DFT results

With PET-MAD-S 1.6 (machine-learned potential), we obtain for Sn substituting for Mg in MgAlB4 (space group P6/mmm) (1 in 4) an energy of substitution of 3.46 eV.
Calculations on Lu substituting for Y in YFe2Ga2C (space group P4/mmm) (1 in 4) with r2SCAN yield an energy of substitution of 0.21 eV.